First-principles data

Compound, Space group, Case, Method, Remark, Result
cubic GaAs, -, "Ga–N complex (Ga_As–N_As), most stable geometry for each charge state", hybrid DFT (HSE06), -, "relaxation volume at charge -1, Fermi level at the top of the valence band -25.3 Å^3; defect relaxation volume in charge state -1 at EF = E_CBM -44.2 Å^3; biaxial strain coefficient of the defect formation energy ((001) plane, tensile positive), lowest value over all orientations, charge state -1, Fermi energy at the valence-band edge 86 meV/%; upper bound over defect orientations of the formation energy change per unit tensile biaxial strain in the (001) plane, charge -1, Fermi level at VBM 153 meV/%; rate of change of the formation energy with uniaxial-stress tensile strain along [110], q = -1, Fermi energy at the valence band edge, lowest value over orientations 37 meV/%; upper limit over orientations of the formation energy vs. tensile strain slope, uniaxial stress along [110], charge -1, Fermi energy at the valence band edge 76 meV/%"
monoclinic HfO2, "P21/c, #14", "N–N complex (N_O–N_O), most stable geometry for each charge state", DD-r2SCAN, not checked against measurements, "relaxation volume at charge +3, Fermi level at the top of the valence band 3.1 Å^3; defect relaxation volume in charge state +3 at EF = E_CBM 6.8 Å^3"
alpha-quartz SiO2, -, "C–N complex (C_O–N_O), most stable geometry for each charge state", DFT (r2SCAN), depends on the cell's size; not checked against measurements, relaxation volume ΔV_rel of the 0 charge state -13.1 Å^3
ordered Hf0.5Zr0.5O2, "Pc, #7", "La–vacancy complex (La_Hf–Va_O), alloy with ordered site occupancies, energetically preferred defect structure taken separately for each charge", hybrid DFT (HSE06), not checked against measurements, "relaxation volume at charge -1, Fermi level at the top of the valence band 10.1 Å^3; defect relaxation volume in charge state -1 at EF = E_CBM 8.4 Å^3; rate of change of the formation energy with equibiaxial tensile strain in (001), charge -1, Fermi level at the top of the valence band -177 meV/%; strain derivative of the defect formation energy under uniaxial tension along [100], charge state -1, Fermi level at the VBM -30 meV/%"
monoclinic Ga2O3, -, "Hf–Li complex (Hf_Ga–Li_Ga), most stable geometry for each charge state", HSEsol, not checked against measurements, relaxation volume ΔV_rel of the 0 charge state 10.1 Å^3
wurtzite GaN, -, "Mn–H complex (Mn_Ga–H_i), most stable geometry for each charge state", DFT (r2SCAN), not checked against measurements, "relaxation volume ΔV_rel of the 0 charge state 8.9 Å^3; dE_f/dε for biaxial strain in the (001) plane, tension positive, q = 0 -164 meV/%; dE_f/dε (uniaxial stress ∥ [100], tensile ε > 0, q = 0) -55 meV/%"
corundum (Al2O3), -, "Y–O complex (Y_Al–O_i), most stable geometry for each charge state", DFT (r2SCAN), not checked against measurements, "relaxation volume at charge +2, Fermi level at the top of the valence band 24.5 Å^3; defect relaxation volume in charge state +2 at EF = E_CBM 40.4 Å^3"
AlTiN2, "I41/amd, #141", "B hopping between interstitial positions, on the way B takes a site of N and pushes that atom out, at the highest saddle for diffusion within the (001) plane, B next to 1 N", DFT (r2SCAN), "rough, from a coarse k-mesh", defect relaxation volume 12.9 Å^3
4H-SiC, "P63mc, #186", "Al–P complex (Al_Si–P_C), most stable geometry for each charge state", hybrid DFT (HSE06), not checked against measurements, "relaxation volume ΔV_rel of the 0 charge state 14.6 Å^3; dE_f/dε for biaxial strain in the (001) plane, tension positive, q = 0 -414 meV/%; dE_f/dε (uniaxial stress ∥ [100], tensile ε > 0, q = 0) -164 meV/%"
2H-AlN, -, "Ge–Zn complex (Ge_Al–Zn_Al), most stable geometry for each charge state", DFT (r2SCAN), not checked against measurements, "relaxation volume ΔV_rel of the 0 charge state 4.1 Å^3; dE_f/dε for biaxial strain in the (001) plane, tension positive, q = 0 -62 meV/%; strain sensitivity of the defect formation energy under [100] uniaxial tensile stress, signed minimum over orientations (q = 0) -26 meV/%; maximum ∂E_form/∂ε over orientations, uniaxial tension along [100] with lateral relaxation, charge state 0 -19 meV/%"
zincblende InP, "F-43m, #216", "Cd–P complex (Cd_In–P_In), most stable geometry for each charge state", DD-r2SCAN, -, "relaxation volume ΔV_rel of the 0 charge state -11.4 Å^3; lowest (most negative or least positive) strain derivative of the formation energy among defect orientations, (001) biaxial tension, q = 0 38 meV/%; maximum dE_f/dε over defect orientations for biaxial tensile strain in the (001) plane, charge state 0 53 meV/%; strain sensitivity of the defect formation energy under [110] uniaxial tensile stress, signed minimum over orientations (q = 0) -9 meV/%; maximum ∂E_form/∂ε over orientations, uniaxial tension along [110] with lateral relaxation, charge state 0 56 meV/%"
diamond cubic Si, Fd-3m, "Ag on Si's site next to interstitial H, in its lowest form at each charge", DD-r2SCAN, -, "relaxation volume at charge -1, Fermi level at the top of the valence band 9.1 Å^3; defect relaxation volume in charge state -1 at EF = E_CBM 11.8 Å^3; biaxial strain coefficient of the defect formation energy ((001) plane, tensile positive), lowest value over all orientations, charge state -1, Fermi energy at the valence-band edge -79 meV/%; upper bound over defect orientations of the formation energy change per unit tensile biaxial strain in the (001) plane, charge -1, Fermi level at VBM -64 meV/%; rate of change of the formation energy with uniaxial-stress tensile strain along [110], q = -1, Fermi energy at the valence band edge, lowest value over orientations -82 meV/%; upper limit over orientations of the formation energy vs. tensile strain slope, uniaxial stress along [110], charge -1, Fermi energy at the valence band edge 23 meV/%"